DFT results

r2SCAN predicts that Cu2NiO4Si (P2/m, monoclinic) (ε_[001] = +0.8%, uniaxial) (remark: without LO-TO splitting) has a highest phonon wavenumber at q = 0 (without LO–TO splitting) of 787 1/cm. PBEsol predicts that α-SSn (Pnma, orthorhombic) (remark: doubtful: it relaxed to a cell whose proportions differ from the given one's by over 8%; without LO-TO splitting) has a highest phonon wavenumber at q = 0 (without LO–TO splitting) of 276 1/cm. PET-OMat-S (machine-learned potential) predicts that CoFe2Ir6 (P-31m, trigonal) (remark: without LO-TO splitting) has a highest phonon wavenumber at q = 0 (without LO–TO splitting) of 277 1/cm. r2SCAN gives Al2GaLu2N5 (R-3m, rhombohedral) (ε_[1-100] = -3.6%, uniaxial) (remark: without LO-TO splitting) a highest phonon wavenumber at q = 0 (without LO–TO splitting) of 751 1/cm.